We ran r2SCAN+rVV10 on a Br atom (bonded to Al; accepting an H bond from O; one of 2 alike) of intact adsorbed AlBr3 on (101) surface of α-cristobalite SiO2 with a single-silanol density of 4.9 nm⁻² (adsorbed at an areal density of 0.61/nm²) and found that its d(Br–Al) is 2.28 Å, its H···A distance as acceptor A in O–H···A is 2.54 Å and its perpendicular height above the outermost heavy atom of the adsorbate-free substrate is 1.7 Å. When a Br atom (bonded to Al, and to 3 Cu of the surface) of intact adsorbed AlBr3 on pristine Cu(111) (adsorbed at an areal density of 1.14/nm²) is calculated with r2SCAN+rVV10, the d(Br–Al) is 2.55 Å, the length of the shortest bond from bromine to surface copper is 2.70 Å, the d_max(Br–Cu_surf) is 2.77 Å and the perpendicular height above the outermost heavy atom of the adsorbate-free substrate is 2.3 Å.